Calculated properties

Calculations on Al(iPr-amd)I2 adsorbed on Al-terminated Ni2Al3(10-11) (iPr-amd: N,N'-diisopropylacetamidinate) with rev-vdW-DF2 (remark: some starts fell apart, so it may be short-lived) yield an intra-adsorbate Al–N bond length of 1.96 Å, a length of the longest C-N bond within the adsorbed species of 1.54 Å and an intra-adsorbate Al–I bond length of 2.95 Å.
With optB88-vdW on rev-vdW-DF2 geometries, we obtain for an ordered monolayer of the alcohol C4H10O (R-OH → RO* + H*, R = butyl, H* on a surface anion) on uncoated rutile-phase GeO2(110) (remark: not checked against measurements; sensitive to the slab's thickness; a small difference, which magnifies errors; at one density or more, protons moved, so the layer isn't quite the equation's product) a grafting energy per additional molecule between grafting densities of 2.80 and 3.74 nm⁻² (negative = favourable) of -1.6 eV and a grafting energy per additional molecule between grafting densities of 3.74 and 4.20 nm⁻² (negative = favourable) of -0.7 eV.
With DFT (r2SCAN), we obtain for Cd on In's site next to P on In's site in zinc-blende InP (F-43m) (charge +1, Cs symmetry, local vibrational mode: the 8th highest of 9 found about its light atoms, in a phonon gap) (remark: its lab check passed, but had no case like this; further local modes may be missing) a harmonic frequency of 189 cm-1.
With r2SCAN+rVV10, we obtain for the band of the torsion of OH bonded to Si (one mode per cell) at the reacting site after the step O-SiMe3* + ZrCp(NMe2)3 → O-Zr(C5H5)(NMe2)2* + SiMe3(NMe2) (earlier: SiMe3(NMe2) binds at O-H and loses NMe2 as HNMe2) on α-cristobalite SiO2(101) with a single-silanol density of 4.9 nm⁻² (slab model with a cell area of 1.6 nm²) (remark: the product may have lower forms) a contribution of the assigned motion to the band of 69 %.
With DFT (PBEsol), we obtain for O diffusion along the Ir(111)/N-terminated TiN(111) coincidence interface (surface cell ratio 16:13, misorientation 13.9°, ε1 = 0.8% and ε2 = 0.8% in TiN) (remark: the same calculation in r2SCAN missed its lab check; an idealized interface; metastable, as the host can rebuild around the defect; some host atoms leave their sites in the lowest form) a diffusion activation energy along [-101], including any defect formation of 1.93 eV, a diffusion activation energy along [1-21], including any defect formation of 1.93 eV, a minimum activation energy over directions, referenced to bulk diffusion of -0.72 eV and an activation energy of the triple product sδD_gb minus that of bulk diffusion (easiest direction) of -3.48 eV.
Calculations on the aqueous oxidation of the Si-Si bond of SiH2F-SiH3 (a silicon cluster model) by H2O2 with F⁻ (1 mol dm⁻³ preassociated etchant, 3 further water molecules treated explicitly, oxidation in more than one elementary step) with ωB97M-V/SMD//B3LYP-D4 (remark: this method missed its lab check) yield a G(reactant complex) − G(separated reactants) at 25 °C of 12.9 kJ/mol, a free energy of the adduct intermediate relative to the isolated reactants at 25 °C of 12.9 kJ/mol, a Gibbs free energy of TS2 (Si–O bond formation, Si–Si and O–O bond cleavage, 2 H transfers) relative to the separated reactants at 25 °C of 53.0 kJ/mol and a Gibbs free energy change from the separated reactants to the product complex at 25 °C of -549.1 kJ/mol.
Calculations on interstitial C (C(i)) diffusion in niobium nitride Nb2N (P-31m, no. 162) (at the highest saddle for diffusion within (001) from the kick-out minimum (C in the N site), C 6-fold coordinated by Nb) with DFT (r2SCAN) yield a nearest C–Nb separation of 1.95 Å, a distance from C to the nearest ideal Nb lattice site of 1.52 Å and a site-to-site distance d for the C jump of 3.08 Å.
With hybrid DFT (HSE06), we obtain for P on O's site in wurtzite ZnO (P63mc) (with the pure elements as reservoirs) (remark: not checked against measurements) a formation energy at the VBM for charge state +3 of 0.55 eV, a formation energy at the VBM for charge state 0 of 5.44 eV and a formation energy at the VBM for charge state -1 of 7.18 eV.